When a substitutionally disordered alloy of LaTi0.875Ga0.125O3 (space group Pnma) is calculated with HSE, the theoretical E_gap is 1.86 eV.